Calculated properties

Q: What does r2SCAN+rVV10 give for rhombohedral KErTe2 in R-3m?
A: The bulk modulus is 33 GPa.

Task: estimate the DFT-r2SCAN result for tetragonal ThRu3 in P4/mbm.
Answer: bulk modulus 197 GPa

As measured, W (Im-3m) has a bulk modulus of 310 GPa (bcc, 298 K).
Task: estimate the DFT-r2SCAN result for body-centered cubic tungsten.
Answer: bulk modulus 321 GPa

Q: What does DFT-r2SCAN give for tetragonal TiCu2Ga7 in I4/mmm?
A: The bulk modulus is 97 GPa.

Task: estimate the DFT-r2SCAN result for monoclinic ZrTi5N4 in C2/m.
Answer: bulk modulus 212 GPa

Q: What does DFT-r2SCAN give for Heusler TmAu2In in Fm-3m?
A: The bulk modulus is 108 GPa.

Task: estimate the DFT-r2SCAN result for LaMnHfTiO6 in P2/c.
Answer: bulk modulus 181 GPa

Q: What does DFT-r2SCAN give for monoclinic Mg2FeTi3N6 in C2/m?
A: The bulk modulus is 231 GPa.

Task: estimate the DFT-r2SCAN result for monoclinic NiIrGe2 in P2_1/c.
Answer: bulk modulus 177 GPa

Q: What does r2SCAN+rVV10 give for orthorhombic lithium gallium oxide (LiGaO2) in Pmc2_1?
A: The bulk modulus is 104 GPa.

Task: estimate the r2SCAN+U result for triclinic BeTi16V7O40 in P1.
Answer: bulk modulus 179 GPa

Task: estimate the DFT-r2SCAN result for tetragonal Pt4Cu3Ga in I4/mmm.
Answer: bulk modulus 215 GPa

Task: estimate the DFT-r2SCAN result for triclinic GdHf6NbO16 in P1.
Answer: bulk modulus 173 GPa

Q: What does DFT-r2SCAN give for Ba2NbVRe2O14 in R3?
A: The bulk modulus is 65 GPa.

Q: What does DFT-r2SCAN give for hexagonal Ca2AlZr3N4 in P6_3/mmc?
A: The bulk modulus is 134 GPa.

Task: estimate the r2SCAN+rVV10 result for rhombohedral NaHf4N5 in R-3m.
Answer: bulk modulus 184 GPa